DFT results

1. Pca2_1 HfO2 (011) slab in vacuum (4 cation layers), polar axis c, bare: one-shot HSE06 on r²SCAN+rVV10 orbitals and geometries (remark: not checked against measurements) energy of the crystal that it was cut from relative to the bulk monoclinic (P21/c) phase 71.9 meV per cation
2. (101)-oriented α-cristobalite SiO2 with a single-silanol surface concentration of 4.9 × 10¹⁴ cm⁻², Si atom (in Cl4Si2; bonded to Cl and Si, and to O of the surface) of the adsorbed product of the step O-Si(SiCl3)Cl2* + H → O-Si(SiCl3)Cl* + HCl (earlier: Si2Cl6 binds at O-H and loses Cl as HCl; SiCl3 = trichlorosilyl), coverage 0.61 per nm²: PBEsol ΔSCF on r²SCAN+rVV10 geometries (remark: not checked against measurements; the product may have lower forms) core-level Si 2p3/2 binding-energy shift (relative to Si bonded to 3 Cl and Si in gaseous Si2Cl6) -1.42 eV